First-principles data

compound & space group & system & method & Seebeck coefficient at 300 K (doping 1e+18 per cm³) [μV/K] & Seebeck coefficient at 300 K (doping 1e+19 per cm³) [μV/K] & Seebeck coefficient at 300 K (doping 1e+20 per cm³) [μV/K] & Seebeck coefficient at 300 K (doping 1e+21 per cm³) [μV/K] \\
\hline
orthorhombic O$_{5}$V$_{2}$ & Pmmn & n-type carriers & HSE06 + SOC & -646 & -448 & -254 & -94 \\